{"compound": "bare TiN(100)", "system": "bis(ethylcyclopentadienyl)ruthenium adsorbed on a full inhibitor layer of octylphosphonic acid (bound by OctPO3H2 → PC8H18O3* + ½ H2; 5.0 per nm²), 1.78 nm² cell", "method": "transition-state theory on optB88-vdW//r2SCAN+rVV10", "remark": "not checked against measurements; its electronic state is in doubt; with estimated vibrations", "log10 of the rate constant for non-dissociative desorption in s⁻¹ at 150 °C": 11.3, "log10 of the rate constant for non-dissociative desorption in s⁻¹ at 250 °C": 12.6}
{"compound": "Cu(111) (clean surface)", "system": "(1-ethyl-1,4-cyclohexadiene)(ethylbenzene)ruthenium adsorbed on a full inhibitor layer of pyridine (bound by pyridine → C5H4N* + ½ H2; 4.7 per nm²), A = 1.48 nm² per cell", "method": "transition-state theory on r2SCAN+rVV10", "remark": "not checked against measurements; with estimated vibrations", "log10 of the rate constant for non-dissociative desorption in s⁻¹ at 150 °C": 11.9}